| formula | system | functional | remark | theoretical bandgap energy (counting any defect levels) [eV] |
|---|---|---|---|---|
| tetragonal (P42/nmc) HfO2 with Ca on 3.12% of the cation sites and compensating vacancies on 1.56% of the O sites | clamped to the polar phase's (111) plane at +1% biaxial strain, in its own lowest orientation, one quasi-random Hf31CaO63 cell | HSE06 on r2SCAN+rVV10 geometries | not checked against measurements; the tetragonal cell is distorted, and is tetragonal only on average | 6.0 |
| rock-salt AlN doped with 41.7 at.% Lu (cation basis) | stress-free, one quasi-random Al28Lu20N48 cell | r2SCAN+rVV10 | the same calculation in HSE06 missed its lab check | 1.6 |